Calculated properties

r²SCAN+rVV10 predicts that the band of the Si-O stretch of OH bonded to Si (mixed with the motion of the slab's own bonds; the lower in wavenumber of 2 such; one mode per cell) at the reacting site after the step O-H* + Hf(NEtMe)4 → O-Hf(NEtMe)3* + HNEtMe on amorphous SiO₂ with a surface OH density of 4.1 nm⁻² (1.5 nm² cell) (remark: such values missed their lab check in r2SCAN+rVV10; one small patch, and a learned potential made the glass; the product may have lower forms) has a harmonic vibrational frequency of 931 1/cm and a harmonic frequency of the deuterated isotopologue (D replacing H) of 932 1/cm.